| Compound | System | Theory | Remark | Result |
|---|---|---|---|---|
| bare Ru(0001) | bis(ethylcyclopentadienyl)ruthenium adsorbed on a full inhibitor layer of imidazole (bound by imidazole → C3H3N2* + ½ H2; 4.4 per nm²), less one molecule per cell,, 1.57 nm² cell | r2SCAN+rVV10 | not checked against measurements | non-dissociative adsorption energy (negative if bound) -1.05 eV |
| wurtzite CoO(0001) with 5.7 bridging OH per nm² (a model of cobalt's native oxide) | reaction O-H* + RuCpEt(CO)2 → O-Ru(C5H5)(CO)2* + C2H6 (RuCpEt(CO)2 = dicarbonyl(cyclopentadienyl)(ethyl)ruthenium), 1.40 nm² cell | HSE06-D3(BJ)//r2SCAN+rVV10 | not checked against measurements | ΔE_rxn (separated reactants → adsorbed products) -0.36 eV; reaction energy from the separated reactants to the separated products 0.06 eV; byproduct desorption energy, E_des 0.42 eV |
| clean Co(0001) surface | reaction MoO2Cl2 → MoOCl2* + O* at a full inhibitor layer of butylphosphonic acid (bound by BuPO3H2 → PC4H10O3* + ½ H2; 5.4 per nm²), less one molecule per cell,, A = 1.47 nm² per cell | r2SCAN+rVV10 | not checked against measurements; from a constrained structure, not a true saddle; the inhibitors move aside, over an unknown barrier; the top may be a constrained point on the way into the layer | transition-state energy referenced to the reactants at infinite separation -0.09 eV; transition-state destabilization by the inhibitor (positive if raised), inhibited minus uninhibited surface at their respective best sites 1.92 eV |
| a-HfO2 (6.7 OH/nm²) | reaction C8H11O3Si* + H* → C8H12O3Si at a full inhibitor layer of trimethoxy(phenyl)silane (bound by SiPh(OMe)3 + H* → SiC8H11O2* + CH4O; 2.5 per nm²), A = 1.19 nm² per cell | r2SCAN+rVV10 | an unconfirmed saddle; one patch of a glass that a learned potential made | q_Bader of the reacting H atom at the transition state 0.63 e |
| clean Cu(111) surface | reaction [C4H9S]* + Co(CO)3(NO) → [C4H9S]Co(CO)2(NO)* + CO at a full inhibitor layer of butanethiol (bound by BuSH → C4H9S* + ½ H2; 6.1 per nm²), less one molecule per cell,, A = 1.48 nm² per cell | r2SCAN+rVV10 | - | q_Bader of the reacting S atom at the transition state -0.46 e; q_Bader of the reacting Co atom at the transition state 0.70 e; q_Bader of the reacting C atom at the transition state 0.89 e |
| clean TiN(100) | MoO2Cl2 adsorbed on a full inhibitor layer of 1,3-diisopropylimidazol-2-ylidene (bound by IiPr → C9H15N2* + ½ H2; 1.7 per nm²), lateral cell area 1.78 nm², under 10 Pa of gas | transition-state theory on optB88-vdW//r2SCAN+rVV10 | not checked against measurements; its electronic state is in doubt; with estimated vibrations | log10 θ_mol,eq (fractional, non-reactive) at 400 °C 0.0 |
| amorphous Al2O3 with 7.2 OH per nm², carrying the product of O-H* + RuCpEt(CO)2 → O-RuEt(CO)2* + CpH | reaction RuEt(CO)2* + H2 → RuH(CO)2* + C2H6, A = 1.11 nm² per cell | rev-vdW-DF2//r2SCAN+rVV10 | not checked against measurements; one patch of a glass that a learned potential made; the precursor's own reaction is doubtful; the slab has a lower form | ΔE_rxn (separated reactants → adsorbed products) -0.44 eV; reaction energy from the separated reactants to the separated products -0.51 eV; byproduct desorption energy, E_des -0.07 eV |
| disordered RuO2/Ru(0001) with 3.8 OH nm⁻², a stand-in for ruthenium's native oxide | reaction O-H* + Mo(NMe2)4 → O-Mo(NMe2)3* + HNMe2 (Mo(NMe2)4 = tetrakis(dimethylamido)molybdenum), A = 1.57 nm² per cell | RPBE//r2SCAN+rVV10 | r2SCAN+rVV10 missed its lab check on barriers; a lower path may exist; includes a change of the surface's moments; includes a rearrangement of the surface; its electronic state is in doubt; one patch of a glass that a learned potential made | surface reaction barrier starting from the adsorbed state -0.62 eV |